Calculated properties

According to GGA-PBEsol, Rh2Pt7 in Fmmm has an elastic Debye temperature θ_D of 293.4 K.
At the GFN1-xTB (tight binding) level, Ga4NP2As in Pm shows an elastic Debye temperature θ_D of 355.4 K.
According to GGA-PBEsol, Lu3In5 in Cmmm has an elastic Debye temperature θ_D of 216.9 K.
At the r²SCAN level, Mo3Pt4Co in Cmm2 (in the Mo3Ru4Co lattice) shows an elastic Debye temperature θ_D of 372.5 K.
At the r²SCAN level, SrIrNi in Imma shows an elastic Debye temperature θ_D of 277.5 K.
At the GGA-PBEsol level, Mg2HgC3N6 in C2/m shows an elastic Debye temperature θ_D of 360.2 K.
According to HSE, MgCdS2 in Amm2 has an elastic Debye temperature θ_D of 223.0 K.
According to r²SCAN, Ag3PSe4 in Pmn21 has an elastic Debye temperature θ_D of 172.0 K.
According to r²SCAN, SrPb2Te3 in Immm (in the SrSn2Te3 lattice) has an elastic Debye temperature θ_D of 189.9 K.
At the r²SCAN level, VRh in Pmma shows an elastic Debye temperature θ_D of 409.9 K.
At the r²SCAN level, NaLiTa2S4 in P-3m1 shows an elastic Debye temperature θ_D of 397.0 K.
According to HSE, Rb4CdAs2 in R-3m has an elastic Debye temperature θ_D of 133.1 K.
At the r²SCAN level, Pt5Cu3 in Cmmm shows an elastic Debye temperature θ_D of 278.9 K.
At the r²SCAN level, Cd2HgSe3 in Imm2 shows an elastic Debye temperature θ_D of 166.8 K.
At the GGA-PBEsol level, TaNbNi in Fmmm shows an elastic Debye temperature θ_D of 340.0 K.
According to GGA-PBEsol, D022 vanadium trialuminide has an elastic Debye temperature θ_D of 707.6 K.
At the GGA-PBEsol level, PbCdSnS3 in P3m1 shows an elastic Debye temperature θ_D of 238.4 K.
At the r²SCAN level, PdZn4 in Immm (in the PdCu4 lattice) shows an elastic Debye temperature θ_D of 341.3 K.
According to r²SCAN, Sr2BiNbO6 in C2/m (in the Ba2BiNbO6 lattice) has an elastic Debye temperature θ_D of 351.5 K.
At the GGA-PBEsol level, Co2GaGe in Fm-3m (on the lattice of Co2AlGe) shows an elastic Debye temperature θ_D of 396.4 K.
At the GGA-PBEsol level, Ni7Ga3 in C2/m shows an elastic Debye temperature θ_D of 431.4 K.
According to WC, Zn4SSe2Te in Pmm2 has an elastic Debye temperature θ_D of 256.3 K.
According to MACE-MPA-0 (machine-learned potential), Sc5In3 in C2/m (remark: doubtful) has an elastic Debye temperature θ_D of 302.8 K.
According to HSE, Pt3AgCu2Al2 in Pmmm has an elastic Debye temperature θ_D of 334.9 K.